Computed values

Task: estimate the DFT-r2SCAN result for Ca2CuGe2 (C2/m).
Answer: elastic Debye temperature 371.9 K

Q: What does DFT-PBEsol give for Ca4 In3 Mg1 (R-3m, no. 166)?
A: The elastic Debye temperature is 259.4 K.

Task: estimate the PET-MAD-S 1.6 (machine-learned potential) result for Ag2 Au2 Pd5 Sn3 (Imm2, no. 44).
Answer: elastic Debye temperature 183.5 K

Task: estimate the DFT-PBEsol result for Au1 Mo1 V2 (P4/mmm, no. 123).
Answer: elastic Debye temperature 345.6 K

Q: What does DFT-r2SCAN give for ZnSiP2 (C2)?
A: The elastic Debye temperature is 514.7 K.
As measured, ZnSiP2 (I-42d) has a Debye temperature of 445.2 K (calorimetric, extrapolated to 0 K).

Q: What does DFT-PBEsol give for Co2AlSi (P4/mmm)?
A: The elastic Debye temperature is 603.1 K.

Task: estimate the SevenNet-0 (machine-learned potential) result for Hf1 La1 O14 Y3 Zr3 (R-3m, no. 166).
Answer: elastic Debye temperature 508.6 K

Q: What does HSEsol give for NaLiB2C2 (Pmm2)?
A: The elastic Debye temperature is 1088 K.

Q: What does DFT-r2SCAN give for ordered LiIn2BiSe0.5S1.5 (C2, no. 5)?
A: The elastic Debye temperature is 189.5 K.

Q: What does DFT-PBEsol give for C2 Nb1 Si1 (Pmn2_1, no. 31)?
A: The elastic Debye temperature is 504.5 K.

Task: estimate the SevenNet-l3i5 (machine-learned potential) result for Ga4Al2N3As3 (R3).
Answer: elastic Debye temperature 240.8 K

Q: What does SevenNet-l3i5 (machine-learned potential) give for AgPt3AlGa (Pmc21)?
A: The elastic Debye temperature is 208.0 K.

Q: What does DFT-r2SCAN give for Ga5 La1 Ni2 (Immm, no. 71)?
A: The elastic Debye temperature is 353.0 K.

Task: estimate the PET-OMat-S (machine-learned potential) result for Co1 Ir12 Ni2 (I4/m, no. 87).
Answer: elastic Debye temperature 403.3 K

Task: estimate the DFT-PBEsol result for MnCoPtGa (F-43m).
Answer: elastic Debye temperature 344.7 K

Q: What does DFT-PBEsol give for Ga2 S4 Sr1 (I422, no. 97)?
A: The elastic Debye temperature is 298.0 K.

Q: What does PET-OMAD-S (machine-learned potential) give for Ga3Al2BAs6 (Cm)?
A: The elastic Debye temperature is 349.2 K.

Q: What does EAM (force field) give for Co2 Fe3 Ni5 (P2/m, no. 10)?
A: The elastic Debye temperature is 402.0 K.

Q: What does BEEF-vdW give for Al2SnTe (I-42d)?
A: The elastic Debye temperature is 250.6 K.

Task: estimate the AM05 result for Ba2SrS3 (P-3m1).
Answer: elastic Debye temperature 274.1 K

Task: estimate the DFT-PBEsol result for MgZr3 (R-3m).
Answer: elastic Debye temperature 273.2 K

Q: What does DFT-PBEsol give for Ba1 La3 (P4/mmm, no. 123)?
A: The elastic Debye temperature is 147.3 K.

Q: What does DFT-PBEsol give for CsKZn2As2 (P-3m1)?
A: The elastic Debye temperature is 248.9 K.

Q: What does PET-OMat-S (machine-learned potential) give for Cs2GeBr4ClI (I4mm)?
A: The elastic Debye temperature is 94.19 K.

Task: estimate the DFT-PBEsol result for N5 Zr6 (C2/m, no. 12).
Answer: elastic Debye temperature 594.2 K

Task: estimate the DFT-r2SCAN result for Ca1 Hf1 O8 Sr5 (Immm, no. 71).
Answer: elastic Debye temperature 444.0 K

Task: estimate the DFT-r2SCAN result for ordered Ba0.75Sr0.25Se0.75Te0.25 (Immm, no. 71).
Answer: elastic Debye temperature 213.9 K

Q: What does PET-OMat-S (machine-learned potential) give for La5GdPtMg2 (Amm2)?
A: The elastic Debye temperature is 162.7 K.

Q: What does DFT-PBEsol give for Cu3 O6 V1 (Cmc2_1, no. 36)?
A: The elastic Debye temperature is 354.5 K.

Task: estimate the DFT-PBEsol result for ordered Mg0.4Cd0.2Zn0.4Te (I-4m2, no. 119).
Answer: elastic Debye temperature 189.2 K

Q: What does DFT-r2SCAN give for VPd (P4/mmm)?
A: The elastic Debye temperature is 449.9 K.

Q: What does DFT-PBEsol give for Br2 Cu1 Li4 N1 (Immm, no. 71)?
A: The elastic Debye temperature is 320.7 K.